Computed values

PBEsol predicts that In2AsN [P-4m2, no. 115] (remark: doubtful: it includes the strain energy of another functional's geometry) has an E_mix (ref. InN and InAs, both F-43m) of 196.5 meV/atom.